Simulation summary

Calculations on the (101) surface of Ag2CdI4 [I-42m] (11.3 Å film) with LDA (remark: doubtful: it includes the strain energy of another functional's geometry) yield a surface energy of 0.2 J/m2.
With r²SCAN, we obtain for Ga4AgCuAs2Te4 [C222] an elastic Debye temperature of 242.3 K.